Simulation summary

CsNaPtAs₂ (cesium sodium platinum arsenide) in Cmcm, #63
functional: HISS
calculated E_gap: 1.8 eV

Nb-V-Au compound Nb₂VAu in P4/mmm, #123
functional: DFT (LDA)
calculated E_gap: 0.0 eV

ordered In₀.₅Ga₀.₅Te in P3̄m1, #164
functional: HSE06+D3
calculated E_gap: 1.0 eV

Ir6NiGa5, (001) film, about 13 Å thick ({110} on the underlying cubic axes), with In for the outermost Ga
functional: hybrid DFT (HSE06)
calculated E_gap: 0.0 eV

ordered Zn₀.₈Cd₀.₂S₀.₆Se₀.₄ in Immm, #71
functional: DFT-PBEsol
calculated E_gap: 0.0 eV

InAlGaAs₂Sb in P1, #1
functional: HSEsol
calculated E_gap: 1.2 eV

Tl₂Cu₂HfS₄ (thallium copper hafnium sulfide) in C2/m, #12, (010) surface plane, 5.6 Å thick film
functional: hybrid DFT (HSE06)
calculated E_gap: 2.0 eV

Ca-Zn-Cu-Al compound Ca₄Zn₃Cu₃Al₂ in Pm, #6
functional: hybrid DFT (HSE06)
calculated E_gap: 0.0 eV

La-Pd-In compound La₂Pd₂In in P4/mbm, #127, (100) surface plane, 11.7 Å thick film
functional: hybrid DFT (HSE06)
calculated E_gap: 0.0 eV

CaPtH₄ (calcium platinum hydride), (001)-oriented film, approximately 10 Å thick, indexed in the ordered unit cell, with Cl on the outermost H sites
functional: DFT-PBEsol
calculated E_gap: 0.0 eV

SrCaHgAs₂ (strontium calcium mercury arsenide) in Cmc2₁, #36, (100) surface plane, 8.7 Å thick film
functional: SG4
calculated E_gap: 0.6 eV

ordered Mg₀.₅Cd₀.₅S₀.₇₅Se₀.₂₅ in Cm, #8
functional: DFT (r2SCAN)
calculated E_gap: 2.3 eV

Sr-Pd-Bi compound Sr₂Pd₂Bi₃, (100)-oriented film, approximately 11 Å thick, indexed in the ordered unit cell, with As on the outermost Bi sites
functional: TM
calculated E_gap: 0.0 eV

YTiIr2Al in I-4m2, (100) surface, 6.0 Å film
functional: DFT-PBEsol
calculated E_gap: 0.0 eV

HfGeO₄ in P4̄2₁m, #113, (100) surface plane, 11.6 Å thick film
functional: HISS
calculated E_gap: 5.8 eV

Ti-In-Al compound Ti₃In₃Al₂, (101̄0)-oriented film, approximately 13 Å thick, indexed in the ordered unit cell, with Rh on the outermost Al sites
functional: DFT (r2SCAN)
calculated E_gap: 0.0 eV

Mg-Ti-Zn compound MgTiZn₂ in Fm3̄m, #225, (110) surface plane, 8.9 Å thick film
functional: hybrid DFT (HSE06)
calculated E_gap: 0.0 eV

Ta₄CoSi (tantalum cobalt silicide) in P4/mcc, #124, (101) surface plane, 3.9 Å thick film
functional: HISS
calculated E_gap: 0.0 eV

Sc5CuSe5S3 in Cm
functional: mBJ
calculated E_gap: 1.2 eV

MgLaSn in P4/nmm, (100) surface, 13.8 Å film
functional: hybrid DFT (HSE06)
calculated E_gap: 0.0 eV

Ru-Ir-Co compound Ru₄Ir₄Co in I4/mmm, #139, (110) surface plane, 11.3 Å thick film
functional: hybrid DFT (HSE06)
calculated E_gap: 0.0 eV

Rh₃Zn₂Sb (rhodium zinc antimonide) in P3̄m1, #164, (112̄0) surface plane, 8.7 Å thick film
functional: hybrid DFT (HSE06)
calculated E_gap: 0.0 eV

ordered Cd₀.₈Hg₀.₂O in C2/m, #12, (100) surface plane, 14.4 Å thick film
functional: hybrid DFT (HSE06)
calculated E_gap: 0.6 eV

CaScHf₂N₄ (calcium scandium hafnium nitride) in Imma, #74, (110) surface plane, 4.6 Å thick film
functional: DFT-PBEsol
calculated E_gap: 0.0 eV